the reaction cyclo[C(C(CH2)(CH3))CHCHC(CH3)(O)CHCH]* → cyclo[C(C(CH)(CH3))CHCHC(CH3)(O)CHCH]* + H* on Ru(10-11) by harmonic transition-state theory on optB88-vdW//rev-vdW-DF2 (remark: the same calculation in rev-vdW-DF2 missed its lab check on barriers) -> log10(k_1/s⁻¹), forward step, T = 200 °C 6.3, log10(k_1/s⁻¹), forward step, T = 300 °C 7.5, log10(k_1/s⁻¹), forward step, T = 400 °C 8.3, log10 k_b (s⁻¹ per site, unit coverages) at 300 °C 6.6